formula; symmetry; method; gap slope with pressure [meV/GPa]; theoretical gap slope with log volume [eV]; theoretical least direct gap slope with log volume [eV]; hydrostatic bulk modulus [GPa]
ZrTiS6; Pm, monoclinic; r2SCAN+rVV10; 6.2; -0.24; -0.49; 38.6